According to DFT-HSE06, Mn<sub>2</sub>FePtNi<sub>6</sub>Pd<sub>2</sub> (#1) (remark: doubtful: it includes the strain energy of another functional's geometry) has a ΔE<sub>mix</sub> vs. Cm Mn<sub>2</sub>FePtNi<sub>8</sub> and Cm Mn<sub>2</sub>FePtPd<sub>8</sub> of 2.858 meV per atom.